According to rev-vdW-DF2, the NiCl/NiAl(110) adsorption system (Al/Ni-terminated, 3.2 CH3CH(CH2)CH3/nm² preadsorbed) (slab area 0.94 × 10⁻¹⁴ cm² per cell) has a shortest Ni-Ni bond length at the adsorbate/surface interface of 2.35 Å, a nearest-neighbour Ni_ads–Al_surf distance of 2.41 Å and a d(Ni–Cl) in the adsorbate of 2.10 Å.